We ran r²SCAN+rVV10 on a free-standing (101) film of 6 cation layers cut from tetragonal (P42/nmc) Hf0.5Zr0.5O2 (indexed on a 3.6 × 3.6 × 5.2 Å cell, Hf and Zr in alternate planes, bare, doped with 1 Sr for Hf and 1 O vacancy per 45 Å² cell, dopants in the second cation layer) (remark: this method missed its lab check; the doped film is only metastable; the doped film is only metastable with the dopants in the middle) and found that its segregation energy from the film's middle (negative if favorable) is -2.199 eV per Sr.
We ran one-shot HSE06 on r²SCAN+rVV10 orbitals and geometries on a freestanding (-111)-oriented monoclinic ZrO2 (P21/c) thin film with a thickness of 6 cation layers (1 substitutional Sr (Zr site, second cation layer) and 1 V_O per 44 Å² supercell, clean slab) (remark: the same calculation in r2SCAN+rVV10 missed its lab check) and found that its segregation energy from the film's middle (negative if favorable) is -0.368 eV per Sr.